Compound; Case; Functional; Average nearest-neighbor distance [angstrom]; z_max − z_min of the atomic positions [angstrom]; Separation between a replacement atom and the closest atom in the rest of the thin film [angstrom]
Sn3H (tin hydride); freestanding sheet, outermost H replaced by F; DFT-PBE; 2.401; 12.34; 1.944